First-principles data

According to PBEsol on rescaled r²SCAN geometries, cleavage through a sheet of Ag on Cu sites in the (111) plane of Cu (space group Fm-3m) (2.01 Ag per nm² or 1 per 9 primitive cells of the plane, neutral cell, cut between atomic planes 2.06 Å apart) (remark: not checked against measurements) has a Griffith work of fracture after relaxation (both fracture surfaces together) of 3.12 J/m2.
At the optB88-vdW on rev-vdW-DF2 geometries level, an ordered monolayer of the alkene C14H28 (Si-H* + R-CH=CH2 → Si-CH2CH2R*, R = dodecyl) on Si(110), with one H on each top Si atom (remark: this kind of calculation missed its lab check) shows a more stable of the coverages 3.19 and 4.79 by energy per molecule of 4.79 molecules/nm².
According to LC-ωPBE-D3(BJ)/SMD//B3LYP-D4, Ta–O bond cleavage in TaO(OH)$_{2}$-OTaO(OH)$_{2}$ (a cluster model of Ta$_{2}$O$_{5}$) by F⁻ in aqueous solution (with 3 extra explicit water molecules and 1 M etchant, route where the new group first attaches to the metal) (remark: this method missed its lab check; the metal has fewer neighbors than in many solids, so may react far more easily than its film; the metal may hold too few waters; ωB97M-V's barriers on metals are below measured ones; forms with a further bridge, which can be much lower, were left out) has an overall free-energy barrier ΔG‡ (25 °C, largest climb from the reactants or any earlier minimum) of 64.3 kJ/mol and a log10 of the Eyring rate constant per bond (s⁻¹) at 25 °C and 1 M etchant of 1.5.
According to HSE06 on r²SCAN+rVV10 geometries, polar orthorhombic (Pca21) HfO2 with Se on 1.56% of the anion sites (stress-free, Hf32O63Se cell, uniform polarization reversal through the tetragonal structure) (remark: not checked against measurements; the tetragonal structure is no minimum here, so the path may pass by others) has a transition-state energy for polarization switching, relative to the initial polar state of 95.6 meV per formula unit.
According to PBEsol ΔSCF on r²SCAN+rVV10 geometries, a surface Zn atom (bonded to 3 O, and to S of the adsorbate; 1.3 Å below the adsorbate-free surface's top heavy atom) beside intact adsorbed EtSH on hydroxylated (0001) surface of wurtzite ZnO with 5.6 bridging OH groups per nm² (coverage 0.92 × 10¹⁴ cm⁻²) (remark: its lab check passed, but had no case like this; the slab has an unscreened polarization field; the slab's own field lowers the top's lines by roughly 0.2 eV against the substrate's; its calibration, in a metal, may not carry over; at best metastable, as a reacted form is lower; a bond of the surface opens) has a BE(Zn 2p3/2) relative to E$_{vac}$ of the surface prior to adsorption (single-line experimental calibration) of 1024.46 eV.
According to HSE06, V_O–N complex near the a-Al$_{2}$O$_{3}$/a-InGa$_{3}$Zn$_{2}$O$_{8}$ interface (1.1 angstroms inside the InGa$_{3}$Zn$_{2}$O$_{8}$ (amorphous) from interface 1) (remark: one site in one model; the passivant doesn't stay bonded at the defect; includes a wider rearrangement of the stack; an unsure charge correction; its depth differs with its charge; this method missed its lab check) has a thermodynamic charge-state transition energy (+5/+4) measured from the valence band top of amorphous InGa$_{3}$Zn$_{2}$O$_{8}$ of 1.34 eV.
At the r²SCAN+rVV10 level, an N atom (bonded to H and 2 C, and to Hf of the surface) of intact adsorbed HNEtMe on HfO$_{2}$ (amorphous, 6.7 surface OH per nm²) (coverage 0.84 × 10¹⁴ cm⁻²) (remark: one small patch, and a learned potential made the glass) shows a N-H bond distance of 1.02 Å, a min. N-C bond distance of 1.47 Å, a longest N–C bond length of 1.48 Å, an adsorbate–substrate bond distance d(N–Hf) of 2.46 Å and a height relative to the topmost heavy atom of the surface before adsorption of -1.1 Å.
According to HSE06, Si on C's site near the interface of SiO2 on 4H-SiC(1-100) (2.1 Å into the 4H-SiC from interface 2, at a site bonded to 4 Si) (remark: one site in one model; one charge is only metastable; includes a wider rearrangement of the stack; its depth differs with its charge; this method missed its lab check) has a +3/+2 trap level above the valence band edge of 4H-SiC of -0.08 eV, a depth of the +3/+2 charge transition level below the conduction band edge of 4H-SiC of 3.21 eV, a thermodynamic charge-state transition energy (+3/+2) measured from the valence band top of amorphous SiO$_{2}$ of 2.42 eV and a thermodynamic transition level (+3/+2), energy below the conduction band minimum of amorphous SiO$_{2}$ of 5.06 eV.
At the r2SCAN level, the O atom (of those within 4 Å) whose 1s level changes most at an O vacancy (charge 0) in amorphous mixed oxide of indium, gallium and zinc in the atomic proportions 1:4:1 (remark: such values missed their lab check; a learned potential made the glass; some sites may ionize in a larger cell; some sites include a lasting rearrangement of the glass) shows a 32-site mean of the magnitude of C_Q = eQV_zz/h for O-17 of 4.46 MHz, a min abs(C_Q) of ¹⁷O over 32 sites of 0.92 MHz, a highest absolute value of C_Q(¹⁷O) across 32 sites of 7.12 MHz, a ¹⁷O NQCC (C_Q) magnitude scatter (1σ, N = 32 sites) of 1.44 MHz, a mean absolute value of C_Q(O-17) over the 8 sites bonded to 3 Ga of 5.04 MHz and a mean absolute ¹⁷O NQCC (C_Q) for the 8 sites with a first coordination shell of 1 In and 2 Ga of 5.04 MHz.
At the PBEsol level, the band of the symmetric C-H stretch of CH3 bonded to Ir (one mode per cell) at the reacting site before the step Me* → CH2* + H* (earlier: Me is adsorbed alone) on uncovered (111) face of iridium (cell covering 1.0 square nanometres) (remark: such values missed their lab check in r2SCAN+rVV10) shows a harmonic vibrational wavenumber ν̃ of 2936 1/cm.
At the r²SCAN+rVV10 level, a top La atom (originally bonded to 6 O) carrying 2 tfac (the surface has 2 H on its O atoms; tfac = trifluoroacetylacetonate) on hexagonal La$_{2}$O$_{3}$(0001) with no adsorbed species (simulation cell with a 1.20 nm² cross-section parallel to the surface) (remark: crowded by its periodic images) shows a net Bader charge on the La atom of 2.17 e, a Q$_{Bader}$(ligands, total) of -1.74 e, a Δz(La), outward positive of 0.06 Å, a shortest La–surface bond length of 2.33 Å and a CN of La to the surface (remaining bonds, excluding ligands) of 5.
According to ωB97X-D3(BJ), the TiF$_{4}$ + HBr → TiBrF$_{3}$ + HF TS (protolysis, gas phase) (on the singlet potential energy surface) has a breaking Ti–F bond length of 1.96 Å, a Mayer bond order (MBO) of the Ti–F bond being broken of 0.52, a breaking H–Br bond length of 1.64 Å, a Mayer bond order (MBO) of the H–Br bond being broken of 0.54, a bond-forming Ti···Br distance of 2.69 Å and a Ti–Br Mayer bond order (forming bond) of 0.56.
According to HISS, an oxygen vacancy near the a-SiO$_{2}$/β-Ga$_{2}$O$_{3}$(010) interface (0.4 Å deep in the a-SiO$_{2}$ layer measured from interface 1, bonded to 2 Ga and 1 Si) (remark: one site in one model; a metastable level in HSE06; not converged with the cell's size; the same calculation in HSE06 missed its lab check) has an ε(+2/+1) above the β-Ga$_{2}$O$_{3}$ valence band maximum of 4.48 eV and an ε(+1/0) above the β-Ga$_{2}$O$_{3}$ valence band maximum of 3.10 eV.
At the ωB97M-V//ωB97X-D3(BJ) level, gaseous Zn(NMe2) (name: (dimethylamido)zinc) (remark: not checked against measurements; the ion is at best metastable) shows an adiabatic ionization energy of 7.27 eV.
At the r²SCAN with semicore states level, an O atom (bonded to 4 In at 2.12 to 2.38 Å) in non-crystalline In-Zn oxide of metal composition In:Zn = 2:1 (quenched structure 4, no defects) (remark: such values missed their lab check; a learned potential made the glass) shows a ¹⁷O C_Q of -1.82 MHz.
At the HSE06//r²SCAN+rVV10 level, the reaction H2O(g) → O(surface) + H2(g) on 4H-SiC(11$\bar{2}$0), clean before adsorbing 0.9 O nm⁻² (simulation cell with a 1.07 nm² cross-section parallel to the surface) (remark: r2SCAN+rVV10 missed its lab check on metals; a rebuilt layer, which a real surface needn't reach; this coverage is unstable against its neighbours, or a lower structure was missed) shows a mean ΔE$_{rxn}$ from zero up to this coverage of 0.02 eV.
According to r²SCAN on r²SCAN+rVV10 geometries, the reaction La-O + HCl → La-Cl + H-O of one molecule with one La-O bond in amorphous La2Hf2O7 (at one 2.55 Å bond picked as typical, with the attacked La bonded to 8 O, and the leaving O to 2 Hf and 2 La at angles of 95°, 99° and 129° to the bond) (remark: the same calculation in r2SCAN+rVV10 missed its lab check on reaction energies; a learned potential made the glass; other bonds change too; the search is unsure in glasses with a metal; the molecule falls apart with no barrier; the attacked bond doesn't fully break) has a reaction energy relative to the gas-phase molecule and the pristine glass (negative = exothermic) of -0.71 eV.
According to PBEsol ΔSCF on r²SCAN+rVV10 geometries, a C atom (bonded to 3 H and Zn; one of 2 alike) of intact adsorbed ZnMe2 on bare TiN(100) surface (coverage 0.86 × 10¹⁴ cm⁻²) (remark: its lab check passed, but had no case like this; the hole is probably overscreened in this small cell) has an E$_{B}$(C 1s) (E$_{F}$ = 0, calibrated to one experimental line) of 284.43 eV.
According to r²SCAN with semicore states, an O atom (bonded to 1 In and 3 Zn at 2.00 to 2.12 Å) in amorphous mixed oxide of indium, gallium and zinc in the atomic proportions 1:1:4 (quenched structure 5, no defects) (remark: such values missed their lab check; a learned potential made the glass) has a ¹⁷O C_Q of 3.73 MHz.
At the LAK on r²SCAN geometries level, a Zn atom (bonded to 4 O; to 5 O without the defect; 3.52 Å from the defect) at two interstitial H from a split H2 (charge 0; as one H on metal and a hydroxyl; the metals nearest to either H are Zn at 1.7 Å, Zn at 1.7 Å, Zn at 2.3 Å, Ga at 2.4 Å and Ga at 2.6 Å) in amorphous InGaZnO4 of low density (5.53 g/cm³) (remark: such values missed their lab check; a learned potential made the glass) shows a ⁶⁷Zn quadrupolar coupling constant C_Q of -22.6 MHz.
At the r²SCAN molecular dynamics level, the recoil ejection of SiCl2 from the surface of non-crystalline SiO$_{2}$ with OH, rearranged, then with added HCl at an areal density of 4.1 nm⁻² (SiCl$_{2}$ launched as a whole along the outward normal, its Si having 2 bonds to surface O and lying 2.29 Å below the outermost atom, 1.45 nm² surface cell, T = 0 K) (remark: not checked against measurements; a weaker kick already tears the group apart; a learned potential made the glass; the threshold for a recoil of one of its atoms alone could be quite different) shows an ejection threshold energy, Si leaving as SiO of 23.9 eV.
At the r2SCAN level, substitutional Ga on the Ru site in amorphous Ru$_{50}$Zr$_{50}$ (mean value over the sites sampled) (remark: not checked against measurements; a learned potential made the glass; sites were chosen for an easy hop of the host's atom) shows a migration energy for exchange with a neighbouring Ru vacancy of 1.18 eV.
According to HSE06 on r²SCAN geometries, an O atom (bonded to 2 In and 1 Ga; 3.83 Å from the defect) at an O vacancy with one H 2.1 Å away (charge -1; as H on metal; the missing O was bonded to 1 In and 2 Ga; the metals nearest to the vacant site are Ga at 1.6 Å, Ga at 1.6 Å, In at 2.3 Å, Ga at 3.5 Å and Ga at 3.8 Å) in amorphous mixed oxide of indium, gallium and zinc in the atomic proportions 2:3:1 (remark: such values missed their lab check; a learned potential made the glass; metals trap two of the electrons, and in HSE06 such forms are almost never as stable as charge +1) has a ¹⁷O C_Q of 5.15 MHz.
According to r2SCAN, an O atom (bonded to 1 In, 1 Ga and 2 Zn; 2.65 Å from the defect) at interstitial H (charge -1; as a hydroxyl; nearest metals Ga at 2.3 Å, Ga at 2.4 Å, In at 2.8 Å, In at 2.8 Å and Zn at 2.9 Å) in amorphous mixed oxide of indium, gallium and zinc in the atomic proportions 1:1:2 (remark: such values missed their lab check; a learned potential made the glass; it may ionize in a larger cell; metals trap two of the electrons, and in HSE06 such forms are almost never as stable as charge +1; includes a lasting rearrangement of the glass) has a ¹⁷O C_Q of -2.33 MHz and an EFG tensor asymmetry of 0.82.
At the HSE06 level, a cadmium atom occupying a silicon lattice site (Cd$_{Si}$) in zincblende Si$_{0.5}$Ge$_{0.5}$ (an ordered alloy, charge -1, spin 1/2, about Cs symmetry, nucleus: Ge with 4 Si at 2.40 to 2.41 Å, 3.79 Å from the atom with the most spin, mean of 2 alike) (remark: sensitive to the k-mesh) shows an integrated spin magnetization in the atom's Voronoi volume of 0.034 electrons, a N$_{s}$↑ − N$_{s}$↓ in the atom's PAW sphere of 0.002 electrons, a local p-channel spin population (PAW-sphere projection) of 0.019 electrons and a d contribution to the site's PAW-sphere spin magnetisation of 0.001 electrons.
According to LAK on r²SCAN geometries, an O atom (bonded to 1 In and 3 Zn; 3.12 Å from the defect) at interstitial H (charge -1; as a hydroxyl; nearest metals Zn at 2.2 Å, Zn at 2.4 Å, In at 2.5 Å, Zn at 2.7 Å and In at 2.7 Å) in amorphous mixed oxide of indium, gallium and zinc in the atomic proportions 5:1:6 (remark: such values missed their lab check; a learned potential made the glass; it may ionize in a larger cell; metals trap two of the electrons, and in HSE06 such forms are almost never as stable as charge +1) has a ¹⁷O C_Q of 1.07 MHz.
At the HSE06 level, interstitial oxygen (O$_{i}$) in ordered Ga$_{0.875}$Al$_{0.125}$As (space group F$\bar{4}$3m) (chemically ordered alloy) (remark: a lower state may be missing; a further charge may be stable; a charge may not be stable; this method missed its lab check) shows a highest stable charge state of 0.00 e and a lowest stable defect charge state of -2 e.
According to r2SCAN, an O atom (bonded to 3 Ga; 3.97 Å from the defect) at an O vacancy with two H 4.2 and 7.2 Å away (charge +2; as one H on metal and a hydroxyl; the missing O was bonded to 3 Ga; the metals nearest to the vacant site are Ga at 1.9 Å, Ga at 2.2 Å, Ga at 2.3 Å, Ga at 3.0 Å and Ga at 3.0 Å) in non-crystalline In-Ga oxide of metal composition In:Ga = 1:5 (remark: such values missed their lab check; a learned potential made the glass) has a ¹⁷O C_Q of 3.22 MHz and an EFG tensor asymmetry of 0.53.
According to PW6B95-D3(BJ)//ωB97X-D3(BJ), the gas-phase ligand exchange TiH2Br2 + SiH4 → TiH3Br + SiH3Br (remark: not checked against measurements) has a heat of reaction ΔH at 298 K of 126.7 kJ/mol.
According to PBE0-D3(BJ)/SMD//B3LYP-D4, the reaction of the SiCN model cluster Si(CH$_{3}$)$_{3}$-NHSiH$_{3}$ with OH⁻ and N(CH$_{3}$)$_{4}$⁺ in water that breaks the Si–N bond (with 3 extra water molecules treated explicitly, 1 mol L⁻¹ preassembled etchant, via an associative pathway) (remark: this method missed its lab check) has a complexation free energy at 25 °C (reactant complex minus separated reactants) of 22.7 kJ/mol, a ΔG of TS1 for Si-O bond formation at 25 °C with respect to the separate reactants of 82.5 kJ/mol, a ΔG$_{IM}$ relative to the sum of the isolated reactants (adduct intermediate, T = 25 °C) of 79.8 kJ/mol, a ΔG$_{TS2}$ (Si-N breaking + H transfer, T = 25 °C, relative to the free reactants) of 93.1 kJ/mol and a Gibbs free energy of the product complex relative to the separated reactants at 25 °C of -17.9 kJ/mol.
According to r2SCAN, 4H-SiC (P63mc) with Tl on 2.78% of the Si sites (1.3×10²¹ cm⁻³) (periodic array of neutral dopants, site beside 4 C (hexagonal), at the undoped r2SCAN lattice, site symmetry 3m, no spin-orbit coupling) (remark: not checked against measurements; another form is close in energy, and other methods may prefer it; one dopant per cell can't show mixed charge states) has a number of free carriers per dopant atom in the host bands of 0.00.
According to r²SCAN+rVV10, Hf(NMe2)4 adsorbed on fluorinated MgO(111), with 13.1 bridging F per nm² (non-dissociative adsorption, θ = 1.09 nm⁻²) (remark: a dense layer's value rather than a lone molecule's) has a slab deformation energy of 0.01 eV, a ΔE$_{def}$ of the adsorbate of 0.21 eV, an adsorbate-slab interaction energy, excluding deformation energies of -0.74 eV and a change in nonlocal dispersion energy on adsorption of -0.63 eV.